First-principles data

Within rev-vdW-DF2, Mo(cyclo[CCHCHCHCHCH]) adsorbed on Si-terminated tetragonal MoSi2(112) precovered with 9.7 Si per nm² (1.24 nm² cell) (remark: the surface itself rearranges; the layer rearranges into a lower form than its reference) is found to have a shortest bond from adsorbate Mo to surface Si of 2.49 Å, a shortest bond from adsorbate Mo to surface Mo of 3.15 Å, a shortest bond from adsorbate C to surface Si of 1.91 Å, a Mo-C bond length within the adsorbate of 2.43 Å and a longest C-C bond length within the adsorbate of 1.43 Å.

MoO2Cl adsorbed on the Si-terminated Mo3Si(110) surface was studied in rev-vdW-DF2, where its shortest bond from adsorbate Mo to surface Si equals 2.48 Å, its shortest bond from adsorbate Mo to surface Mo equals 2.70 Å, its shortest bond from adsorbate O to surface Si equals 1.72 Å, its shortest bond from adsorbate O to surface Mo equals 2.21 Å, its Mo-Cl bond length within the adsorbate equals 2.35 Å and its longest Mo-O bond length within the adsorbate equals 2.02 Å.

Within rev-vdW-DF2, MoI4 adsorbed on Si-terminated Mo5Si3(110) (remark: some starts fell apart, so it may be short-lived) is found to have a shortest bond from adsorbate Mo to surface Si of 2.45 Å, a shortest bond from adsorbate Mo to surface Mo of 2.81 Å, a shortest bond from adsorbate I to surface Mo of 2.83 Å, a shortest bond from adsorbate I to surface Si of 2.98 Å and a longest Mo-I bond length within the adsorbate of 2.80 Å.